First-principles data

formula  space group  case  theory  remark  migration barrier at -2% biaxial strain in the (001) plane in the most favourable orientation [eV]  migration barrier at +2% biaxial strain in the (001) plane in the most favourable orientation [eV]
cubic Y2O3  Ia-3, No. 206  diffusion of interstitial Ru, path: the lowest for long-range travel, charge +1  r²SCAN  a change of spin could lower the barrier; the supercell may bias an open shell's anisotropy; a doubtful electronic state; it may have changed its form; not checked against measurements  2.213  2.077